When the Oᵢ-Si(C) associate in 4H-SiC (C_k site, net magnetic moment 1 μB when the charge is +3 and 0 μB when it is +2) is calculated with DD-r²SCAN (remark: one charge is never the lowest (negative U); such barriers missed their lab check, and real ones can be far lower), the classical hole capture barrier at charge +2 from the configuration coordinate diagram is 0.03 eV and the non-radiative hole-capture barrier by Marcus theory, starting from charge state +2 is 0.04 eV. When the S(Si)-Ga(Si) associate in diamond cubic Si (Fd3̄m) (total magnetic moment 0 μB for q = +1 and 1 μB for q = 0) is calculated with HSE06 (remark: from an extrapolated curve; such barriers missed their lab check, and real ones can be far lower), the classical electron-capture energy barrier from the crossing of the configuration-coordinate curves, initial charge +1 is 0.14 eV.